r²SCAN+rVV10, averaged at 300 K predicts that RbFeSeS (Immm, no. 71) has a mean hole effective mass mh* of 0.90 m0.